r2SCAN+rVV10 predicts that triclinic Ag$_{2}$TlICl$_{6}$ [P1] has an average partial charge on thallium by Bader partitioning of 1.35 e, an average partial charge on silver by Bader partitioning of 0.61 e, an average partial charge on iodine by Bader partitioning of 0.44 e and an average partial charge on chlorine by Bader partitioning of -0.50 e. DFT (r2SCAN) predicts that SrFeCoGe2 [I-4m2] has an average partial charge on strontium by Bader partitioning of 1.38 e, an average partial charge on iron by Bader partitioning of 0.17 e, an average partial charge on cobalt by Bader partitioning of -0.12 e and an average partial charge on germanium by Bader partitioning of -0.71 e. DFT (r2SCAN) predicts that rhombohedral Al$_{4}$Ir$_{2}$RhLa [R$\bar{3}$m] has an average partial charge on lanthanum by Bader partitioning of 1.39 e, an average partial charge on rhodium by Bader partitioning of -1.76 e, an average partial charge on iridium by Bader partitioning of -3.28 e and an average partial charge on aluminum by Bader partitioning of 1.74 e. DFT (r2SCAN) gives monoclinic InNi$_{2}$Ge [P2$_{1}$/m] an average partial charge on nickel by Bader partitioning of -0.31 e, an average partial charge on indium by Bader partitioning of 0.48 e and an average partial charge on germanium by Bader partitioning of 0.14 e. DFT (r2SCAN) predicts that cubic Ni$_{6}$Pr$_{3}$Si$_{2}$ [Im$\bar{3}$m] has an average partial charge on praseodymium by Bader partitioning of 1.25 e, an average partial charge on nickel by Bader partitioning of -0.44 e and an average partial charge on silicon by Bader partitioning of -0.51 e. r2SCAN+rVV10 gives triclinic C$_{16}$H$_{20}$N$_{2}$OS [P$\bar{1}$] an average partial charge on carbon by Bader partitioning of 0.16 e, an average partial charge on hydrogen by Bader partitioning of 0.06 e, an average partial charge on oxygen by Bader partitioning of -1.26 e, an average partial charge on nitrogen by Bader partitioning of -1.32 e and an average partial charge on sulfur by Bader partitioning of 0.15 e. DFT (r2SCAN) gives B27-titanium monoboride an average partial charge on titanium by Bader partitioning of 1.35 e and an average partial charge on boron by Bader partitioning of -1.35 e. DFT (r2SCAN) gives CsCaH2F [P4/mmm] an average partial charge on cesium by Bader partitioning of 0.80 e, an average partial charge on calcium by Bader partitioning of 1.57 e, an average partial charge on hydrogen by Bader partitioning of -0.75 e and an average partial charge on fluorine by Bader partitioning of -0.87 e.